First-principles data

DFT (LDA) predicts that a neutral Np vacancy (V$_{\mathrm{Np}}$) in NpAsSe [P4/nmm] (24-atom supercell, elemental reference states) (remark: doubtful: it includes the strain energy of another functional's geometry) has a formation energy of 2.4 eV. mBEEF gives the (110) surface of GeSiC [I41md] (4.7 Å film) an ionization potential of 4.1 eV. DFT-HSE06 gives CdAtCl [C2] an electron effective mass of 0.34 m_e. DFT-r2SCAN predicts that a neutral Lu vacancy (V$_{\mathrm{Lu}}$) (site 1 of 4) in Ca$_{3}$Lu$_{4}$O$_{9}$ [R3] (32-site supercell) has a net spin moment of the cell of 3 μB and a largest spin moment on one atom of 0.475 μB. DFT-r2SCAN gives a substitutional W impurity at the Ta site (W$_{\mathrm{Ta}}$) (site 3 of 3) in Ta$_{5}$CN$_{4}$ [P$\bar{6}$m2] (x_W = 20%) a density of states within about 0.4 eV of the Fermi level of 0.221 states/eV per atom. DFT-PBEsol predicts that neutral antisite Mo on the Al sublattice (Mo$_{\mathrm{Al}}$) (14-fold site) in V$_{2}$Mo$_{2}$Al$_{3}$ [R$\bar{3}$m] (28-site supercell) has a density of states within about 0.4 eV of the Fermi level of 0.663 states/eV per atom. DFT-HSE06 predicts that RhCoNi$_{4}$Al$_{6}$ [Pmm2] has a density of states within about 0.4 eV of the Fermi level of 0.223 states/eV per atom, a spin polarisation near the Fermi level of 5.17 % and a largest spin moment on one atom of 1.491 μB. DFT-PBEsol gives Hf2SiGe [P4/mmm] a bulk modulus of 127 GPa.